Computed values

| Formula | Symmetry | System | Functional | Remark | Result |
|---|---|---|---|---|---|
| low-cristobalite SiO₂(101) (single-silanol coverage: 4.9 nm⁻²) | - | band of the O-H stretch of OH bonded to Si (one mode per cell) at the reacting site before the step O-SiMe3* + Si2Cl6 → O-Si(SiCl3)Cl2* + SiMe3Cl (earlier: SiMe3(NMe2) binds at O-H and loses NMe2 as HNMe2; SiCl3 = trichlorosilyl), 1.6 nm² cell | r²SCAN+rVV10 | - | d_avg of the bonds involved in the stretching mode 0.963 Å; axial component of the bond's Cartesian interatomic force constant 48.9 eV/Å² |
| 4H-SiC(112̄0) with 22.4 O per nm² adsorbed onto the initially bare surface | - | removal of one surface atom as SiO(g), 1.07 nm² cell | rev-vdW-DF2//r²SCAN+rVV10 | not checked against measurements; a lower structure may exist; a rebuilt layer, which a real surface needn't reach; an upper bound | removal energy at the easiest site found, with any ligands taken from the surface 6.55 eV |
| monoclinic ZrO₂ | P2₁/c, #14 | As_Zr defect, net spin 1 μB at charge -2 and 0 μB at charge -3 | r2SCAN meta-GGA | one charge is never the lowest (negative U); the same atoms are lower as another defect; such barriers missed their lab check, and real ones can be far lower | classical activation energy for electron capture at charge -2, from the CC diagram 0.21 eV |
| β-Si3N4 | P63/m | Bi on Si's site, charge 0, spin 1/2, about Cs symmetry, nucleus: N with 2 Si at 1.68 to 1.69 Å and 1 Bi at 2.09 Å, 3.48 Å from the atom with the most spin | r²SCAN on HSE06 geometries | this charge is never the stable one; in a test radical the isotropic part was over 25% off the all-electron value | a_iso(¹⁴N) 40.4 MHz; ¹⁴N anisotropic hyperfine constant b (A∥ = a + 2b) 8.17 MHz |
| (0001)-oriented AlN with three-quarters of a monolayer of fluorine atoms, referenced to the topmost aluminum layer | - | Si atom (bonded to 3 C and N) of intact adsorbed SiMe3(NMe2), coverage 1.00 per nm² | HSE06 ΔSCF on r²SCAN+rVV10 geometries | not checked against measurements; the slab has an unscreened polarization field; a bond of the surface opens | ΔBE(Si 2p3/2) vs. Si bonded to N and 3 C in Me3SiNMe2(g) 1.02 eV |
| clean (001) surface of tetragonal, β-Mo₂N-structured W₂N | - | ordered monolayer of the phosphonic acid C4H11O3P (R-PO(OH)2 → RPO3H* + ½ H2, R = butyl), 3.64 molecules per nm², 2 per cell | BEEF-vdW on rev-vdW-DF2 geometries | not checked against measurements; the uncoated surface has a lower, rebuilt form | energy change per molecule on reaction of the gas with the uncoated surface (negative if energy is released) -3.26 eV |
| initially unpassivated tantalum (110) surface with chlorine adsorbed to an areal density of 13.0 atoms/nm² | - | 0.92 nm² cell | rev-vdW-DF2//r²SCAN+rVV10 | r2SCAN+rVV10 missed its lab check on level shifts | work function Φ 4.04 eV; work function change relative to the unmodified surface -0.90 eV |
| reaction MoO2(acac)2* → MoO2(acac)* + acac* on Mo(110) precovered with 4.6 H per nm² | - | 1.75 nm² cell, acac: acetylacetonate | RPBE//rev-vdW-DF2 | the barrier may be too high, as the path starts above the reactants' lowest state; only an estimate, as no saddle converged; further bonds break past the saddle | transition-state level on the energy profile, with the gas-phase reactant as zero -1.75 eV; transition-state destabilization relative to the clean surface, both energies referenced to the gas (positive = less stable) 0.77 eV |
| Pd2Si | P-62m | Sn migration by the vacancy mechanism, on Pd's site, paired with a vacancy of Pd | PBEsol on r²SCAN geometries | not checked against measurements; an upper bound; activation energies built on it missed their lab check | barrier to migration parallel to the (001) plane 1.51 eV; E_saddle,max (solute hops) − E_min (solute–vacancy pair) 0.43 eV |
| metathesis reaction HfH₃I + SiH₄ → HfH₄ + SiH₃I in the gas phase | - | - | collision-limit rate theory on ωB97M-V//ωB97X-D3(BJ) | not checked against measurements; no saddle was found, and the real rate may be far lower | upper bound on log10(k_∞/cm³ molecule⁻¹ s⁻¹) at 100 °C -27.2; upper bound on log10(k_∞/cm³ molecule⁻¹ s⁻¹) at 200 °C -23.4; upper bound on log10(k_∞/cm³ molecule⁻¹ s⁻¹) at 300 °C -21.0; upper bound on log10(k_∞/cm³ molecule⁻¹ s⁻¹) at 400 °C -19.2 |
| amorphous In-Ga-Zn oxide (In:Ga:Zn = 1:4:1) | - | In atom (with a share of the trapped electrons; neighbours O at 2.19, 2.22, 2.23, 2.37 and 2.49 Å; nearest metal Zn at 2.61 Å; 3.01 Å from the defect) at interstitial H (charge -1; as a hydroxyl; nearest metals Ga at 2.2 Å, Ga at 2.7 Å, Ga at 2.7 Å, Ga at 2.8 Å and In at 3.0 Å) | HSE06 on r²SCAN geometries | such values missed their lab check, which had only other elements; a learned potential made the glass; metals trap two of the electrons, and in HSE06 such forms are almost never as stable as charge +1; includes a lasting rearrangement of the glass | ¹¹⁵In nuclear quadrupole coupling constant (C_Q) -350 MHz; quadrupolar asymmetry parameter η_Q 0.45 |
| a-In-Zn-O (cation ratio In:Zn = 2:1) | - | O atom (bonded to 2 In and 2 Zn; 3.24 Å from the defect) at an O vacancy (charge 0; the missing O was bonded to 3 In; nearest metals In at 1.9 Å, In at 2.0 Å, In at 2.5 Å, Zn at 3.0 Å and Zn at 3.1 Å) | LAK on r²SCAN geometries | such values missed their lab check; a learned potential made the glass | electric quadrupole coupling constant C_Q of the O-17 nucleus -2.50 MHz |
| otherwise clean InP(110) surface | - | reaction C2H5* + H* → C2H6(g) (recombinative desorption) at two bonded surface atoms (In-C2H5 and P-H), 1.47 nm² cell | ωB97M-V//r²SCAN+rVV10 | r2SCAN+rVV10 missed its lab check on barriers; a higher saddle may lie on the way | activation barrier 1.97 eV; barrier for the back reaction of the adsorbed products 2.35 eV |
| reaction Cu(hfac)(cod)* → Cu(hfac)* + cod* on Al-terminated θ-CuAl2(001) precovered with 3.8 CH3 per nm² | - | 1.83 nm² cell, cod: 1,5-cyclooctadiene, hfac: hexafluoroacetylacetonate | rev-vdW-DF2 | this method missed its lab check on clean surfaces' barriers; the surface itself rearranges; a bond is so stretched that an adsorbate may be little more than its pieces; an adsorbed state may be short-lived; it may split as it lands; the saddle has no imaginary mode on a rigid slab; the search may have missed a lower arrangement of the layer; further bonds break past the saddle | activation energy from the adsorbed reactant 0.96 eV |
| A-type La₂O₃ | - | nearest-neighbor Sr_La–Al_La pair, charge 0, spin 1/2, about C1 symmetry, nucleus: Al with 4 O at 1.79 to 1.81 Å, part of the defect, 3.36 Å from the atom with the most spin | PBEsol on HSE06 geometries | a lower, rearranged state exists | quadrupole coupling constant C_Q(²⁷Al) 6.22 MHz; spin density integrated over the atom's Voronoi cell -0.001 electrons |
| MoI4 adsorbed on Si-terminated Mo3Si(110) precovered with 7.4 CH3 per nm² | - | 1.35 nm² cell | RPBE//rev-vdW-DF2 | the same calculation in rev-vdW-DF2 missed its lab check on clean surfaces; the layer has a lower arrangement that the search missed | adsorption energy (negative values indicate binding) 0.23 eV |
| hydroxylated (110) face of rutile SnO₂ with 4.7 terminal OH and 4.7 bridging OH per nm² | - | reaction O-H* + O-SnI3* → (O)2SnI2* + HI (later ligand exchange; following O-H* + SnI4 → O-SnI3* + HI; the grafted Sn is bonded to one O and one OH of the surface), 1.29 nm² cell | transition-state theory on r²SCAN+rVV10 | this method missed its lab check on barriers; a lower path may exist; sensitive to the slab's thickness; the products lie above the transition state; the saddle may be that of another motion | log10 of the rate coefficient for crossing the barrier, in s⁻¹, at 100 °C -1.2; log10 of the rate coefficient for crossing the barrier, in s⁻¹, at 200 °C 1.9; log10 of the rate coefficient for crossing the barrier, in s⁻¹, at 300 °C 3.8; log10 of the rate coefficient for crossing the barrier, in s⁻¹, at 400 °C 5.2 |
| one C atom on free-standing pristine graphene | - | where it lands | r²SCAN+rVV10 | - | highest harmonic wavenumber of the guest with the sheet frozen 740 cm⁻¹; harmonic frequency of the adsorbate's 2nd highest mode (frozen substrate) 474 cm⁻¹; harmonic vib. freq. of the guest (3rd highest, fixed host) 306 cm⁻¹ |
| otherwise clean Si(001)-2×1 | - | band of the Si-Br stretch of Br bonded to Si (mixed with the motion of the slab's own bonds; one mode per cell) at the reacting site before the step Br* + H* → HBr(g) (at the two atoms of one dimer (Si-Br and Si-H)), 2.4 nm² cell | DFT (PBEsol) | not checked against measurements; rough, from few k-points | infrared band strength per cell, summed over the two in-plane axes 41 km/mol |
| Mo3Al | Pm-3n | dissolved Y, rich limits set by the pure elements or spontaneous vacancies, ignoring other compounds | RPBE on r²SCAN geometries | the same calculation in r2SCAN missed its lab check | activation energy for Mo-vacancy-mediated diffusion at equilibrium under Mo-rich conditions, referenced to the most stable site 5.78 eV; activation energy for Mo-vacancy-mediated diffusion at equilibrium under Al-rich conditions, referenced to the most stable site 5.47 eV |
| a-Ga-Zn-O (cation ratio Ga:Zn = 1:5) | - | Ga atom (bonded to 4 O; 3.08 Å from the defect) at an O vacancy (charge +2; the missing O was bonded to 1 Ga and 3 Zn; nearest metals Zn at 2.2 Å, Zn at 2.4 Å, Zn at 2.8 Å, Ga at 2.9 Å and Ga at 3.1 Å) | r2SCAN meta-GGA | such values missed their lab check; a learned potential made the glass; includes a lasting rearrangement of the glass | ⁷¹Ga QCC (C_Q) 22.6 MHz; quadrupolar asymmetry parameter η_Q 0.07 |
| H-covered diamond(111) | - | neutral N atom on C's site, 0.88 nm² cell | r²SCAN+rVV10 | a carrier lies partly on the slab's underside; its k-points omit Γ, so the gap may be too wide | theoretical gap of the thin slab with its surface states (with N in the top atomic layer, without that site's H) 3.19 eV |
| silicon vacancy at the molybdenum/silicon-terminated (103) face of MoSi₂ in the C11b structure | - | ideal cut | r2SCAN meta-GGA | not checked against measurements; may include the magnetism of the slab's underside; uses lower magnetic states in which it wasn't relaxed; this ideal face wouldn't be stable in equilibrium; may not be converged with the cell's size | effective energy of formation at 300 °C with respect to the bulk stoichiometric crystal 1.30 eV |
| Mo substituting for Si at the coincidence interface of Si-terminated CoSi2(111) with Ta-terminated WC-type TaN(0001) | - | one solute atom per 0.86 nm², matched at 7:12 surface cells, rotated by 10.9°, TaN strained by -2.2% and -2.2% | r2SCAN meta-GGA | not checked against measurements; an idealized interface, with no sites tried inside the TaN; may depend strongly on the coverage; the solute relaxes over 1 Å off that site | segregation energy at the most stable site, relative to a substitutional site in bulk CoSi₂ (negative = favorable segregation) -0.36 eV |